tetragonal MoNb7(100) surface in I4/mmm, 4.6 Å film | r2SCAN+D3(BJ)-ATM | surface energy per unit area: 2.62 J/m2
monoclinic Ga2LaSr in P21/m | HSE12s | calculated energy band gap: 0.00 eV
tetragonal Lu2MgGe2 in P4/mbm | GGA-PBEsol | DOS near EF (about ±0.4 eV): 0.303 states/eV per atom
CaLa5Au6 in C2/m | r²SCAN | DOS near EF (about ±0.4 eV): 0.766 states/eV per atom